Calculated properties

Task: estimate the DFT (r2SCAN) result for TaNbAu [No. 11].
Answer: mean Bader basin volume (Ta) 17.3 Å³, mean Bader basin volume (Nb) 15.5 Å³ and mean Bader basin volume (Au) 20.1 Å³